Calculations on a W-on-Sn substitution in kesterite SnZnCu2Se4 [I-4, tetragonal] (1 of 5 replaced) with r²SCAN yield a total magnetization of the cell of 2 μ_B and a max. atomic spin moment m_s of 1.248 μ_B.